First-principles data

Task: estimate the r2SCAN meta-GGA result for an O atom (of a hydroxyl; neighbours Zn at 2.05 Å (which has 5 O), In at 2.22 Å (6 O), In at 2.25 Å (6 O); H at 0.967 Å; 0.97 Å from the defect) at interstitial H (charge +1; as a hydroxyl; nearest metals Zn at 2.6 Å, In at 2.7 Å, In at 2.8 Å, Ga at 3.2 Å and Ga at 3.2 Å) in low-density a-InGaZnO4 (ρ = 5.53 g/cm³) (remark: not checked against measurements; a learned potential made the glass; includes a lasting rearrangement of the glass; without the cell's charged background, about 0.2 eV higher per unit of positive charge; with the core hole its sign may differ).
Answer: initial-state O 1s binding-energy shift (relative to its element's mean in the defect-free film) 0.78 eV and initial-state O 1s binding-energy shift (relative to the same atom without the defect) 0.87 eV